Calculated properties

disordered RuO2 layer on Ru(0001), with 3.8 OH per nm² (a model of ruthenium's native oxide), bis(ethylcyclopentadienyl)ruthenium adsorbed on a full inhibitor layer of butylphosphonic acid (bound by BuPO3H2 + OH* → PC4H10O3* + H2O; 3.8 per nm²), less one molecule per cell,, 1.57 nm² cell, gas at 10 Pa / transition-state theory on r2SCAN+rVV10 (remark: not checked against measurements; its electronic state is in doubt; one patch of a glass that a learned potential made; the reference layer relaxed to a lower form; with estimated vibrations) / log10 of the equilibrium site occupancy (fraction of sites) by the intact molecule at 250 °C, neglecting reactions: -6.4
clean ruthenium (0001) surface, reaction [C2H2O2]H* + RuO4 → [C2H2O2]ORuO2(OH)* at a full inhibitor layer of acetic acid (bound by AcOH → C2H3O2* + ½ H2; 7.6 per nm²), 1.57 nm² cell, gas at 10 Pa / transition-state theory on optB88-vdW//r2SCAN+rVV10 (remark: not checked against measurements; each molecule is taken to wait as the bound ion; from a constrained structure, not a true saddle; with estimated vibrations) / log10 of the backward rate constant (s⁻¹) at 250 °C: 1.2